HfScRh2Cu2Si4 (space group C222) was studied in r²SCAN-L (remark: doubtful: it includes the strain energy of another functional's geometry), where its alloy formation enthalpy from the I-4m2 parent compounds ScRhCuSi2 and HfRhCuSi2 equals 3.533 meV/atom.